First-principles data

1. NiO6RhTe in P42nm: r2SCAN+U mean atoms-in-molecules (AIM) charge on Ni 1.43 e, mean atoms-in-molecules (AIM) charge on Rh 1.71 e, mean atoms-in-molecules (AIM) charge on Te 3.35 e, mean atoms-in-molecules (AIM) charge on O -1.08 e
2. BaEu in P4/nmm: DFT-r2SCAN mean atoms-in-molecules (AIM) charge on Ba 0.32 e, mean atoms-in-molecules (AIM) charge on Eu -0.30 e
3. NSnZr6 in R-3: DFT-r2SCAN mean atoms-in-molecules (AIM) charge on Zr 0.61 e, mean atoms-in-molecules (AIM) charge on Sn -1.62 e, mean atoms-in-molecules (AIM) charge on N -2.04 e
4. Ag2PoS3 in Cc: DFT-r2SCAN mean atoms-in-molecules (AIM) charge on Ag 0.46 e, mean atoms-in-molecules (AIM) charge on Po 1.37 e, mean atoms-in-molecules (AIM) charge on S -0.76 e
5. CrO24P6Sn2V3 in P1: r2SCAN+U mean atoms-in-molecules (AIM) charge on Cr 2.00 e, mean atoms-in-molecules (AIM) charge on Sn 1.56 e, mean atoms-in-molecules (AIM) charge on V 2.26 e, mean atoms-in-molecules (AIM) charge on P 3.90 e, mean atoms-in-molecules (AIM) charge on O -1.47 e
6. BiP2RbS6 in P21: r2SCAN+rVV10 mean atoms-in-molecules (AIM) charge on Rb 0.84 e, mean atoms-in-molecules (AIM) charge on Bi 1.45 e, mean atoms-in-molecules (AIM) charge on P 1.36 e, mean atoms-in-molecules (AIM) charge on S -0.83 e
7. FeMn3Pt12 in P4/mmm: DFT-r2SCAN mean atoms-in-molecules (AIM) charge on Mn 1.12 e, mean atoms-in-molecules (AIM) charge on Fe 1.06 e, mean atoms-in-molecules (AIM) charge on Pt -0.37 e
8. CoCrP2 in P21/m: DFT-r2SCAN mean atoms-in-molecules (AIM) charge on Cr 1.03 e, mean atoms-in-molecules (AIM) charge on Co 0.22 e, mean atoms-in-molecules (AIM) charge on P -0.62 e
9. Fr2PSe5 in P-1: r2SCAN+rVV10 mean atoms-in-molecules (AIM) charge on Fr 0.81 e, mean atoms-in-molecules (AIM) charge on P 0.52 e, mean atoms-in-molecules (AIM) charge on Se -0.43 e
10. Ag3Au2Mg in Cmmm: DFT-r2SCAN mean atoms-in-molecules (AIM) charge on Mg 1.61 e, mean atoms-in-molecules (AIM) charge on Ag -0.11 e, mean atoms-in-molecules (AIM) charge on Au -0.63 e
11. Ba5BiSn2 in I4/mcm: DFT-r2SCAN mean atoms-in-molecules (AIM) charge on Ba 1.12 e, mean atoms-in-molecules (AIM) charge on Sn -1.71 e, mean atoms-in-molecules (AIM) charge on Bi -1.95 e
12. Cu3Ni5Zn3 in P1: DFT-r2SCAN mean atoms-in-molecules (AIM) charge on Ni -0.13 e, mean atoms-in-molecules (AIM) charge on Cu -0.04 e, mean atoms-in-molecules (AIM) charge on Zn 0.25 e
13. In2NbPt9 in P4/mmm: DFT-r2SCAN mean atoms-in-molecules (AIM) charge on Nb 1.77 e, mean atoms-in-molecules (AIM) charge on Pt -0.44 e, mean atoms-in-molecules (AIM) charge on In 1.12 e
14. Ti3VO8 in C222: r2SCAN+U mean atoms-in-molecules (AIM) charge on Ti 2.39 e, mean atoms-in-molecules (AIM) charge on V 2.18 e, mean atoms-in-molecules (AIM) charge on O -1.17 e
15. Al3CuGe2Ti3 in P-62m: DFT-r2SCAN mean atoms-in-molecules (AIM) charge on Ti 1.23 e, mean atoms-in-molecules (AIM) charge on Cu -3.06 e, mean atoms-in-molecules (AIM) charge on Al 1.39 e, mean atoms-in-molecules (AIM) charge on Ge -2.40 e
16. C26H22Cl2IrN6 in P-1: r2SCAN+rVV10 mean atoms-in-molecules (AIM) charge on Ir 1.39 e, mean atoms-in-molecules (AIM) charge on C 0.09 e, mean atoms-in-molecules (AIM) charge on N -0.82 e, mean atoms-in-molecules (AIM) charge on H 0.10 e, mean atoms-in-molecules (AIM) charge on Cl -0.54 e